At the vdW-DF2 level, XeF2 on the bare Ta-terminated θ-TaN(0001) surface (coverage 1.12 per nm², reacted: split into Xe (on Ta) and 2 × F (on Ta), 2 Xe-F bonds opened) (remark: the surface is metastable, as it has a lower form) shows a shortest bond from adsorbate F to surface Ta of 2.25 Å.